DFT results

## Co12 P7 Zr2 in P-6, #174
r2SCAN meta-GGA results
magnetic moment: 0.35 μB/atom

## Bi1 Cs1 Mo1 Se5 in P1, #1
r2SCAN meta-GGA results
magnetic moment: 0.00 μB/atom

## Au4 Ni1 S3 in C2/m, #12
r2SCAN+rVV10 results
magnetic moment: 0.00 μB/atom

## LAH in Pbcn, #60
r2SCAN meta-GGA results
magnetic moment: 0.00 μB/atom

## SrZnAl2S5 in I4/mcm
r2SCAN meta-GGA results
magnetic moment: 0.00 μB/atom

## Hf1 O5 Ti2 in C2/m, #12
r2SCAN+U results
magnetic moment: 0.00 μB/atom

## Ag1 O5 Ti1 V1 in Pna21, #33
r2SCAN meta-GGA results
magnetic moment: 0.00 μB/atom

## Ta4CoN2 in Cmcm
r2SCAN meta-GGA results
magnetic moment: 0.00 μB/atom